Q: What does HSE06 give for the vacancy–Ti complex (V<sub>C</sub>–Ti<sub>Si</sub>) in 4H-silicon carbide (4H polytype, charge -1, spin 1/2, on the hexagonal site of C and the quasi-cubic site of Si, about Cs symmetry, nucleus: C with 4 Si at 1.86 to 1.89 Å, 3.61 Å from the atom with the most spin, mean of 2 alike)?
A: The principal ¹³C hyperfine value (smallest in size) is 4.10 MHz, the principal ¹³C hyperfine value (middle in size) is 4.43 MHz, the principal ¹³C hyperfine value (largest in size) is 9.49 MHz and the core-polarization part of the isotropic ¹³C hyperfine coupling is -1.39 MHz.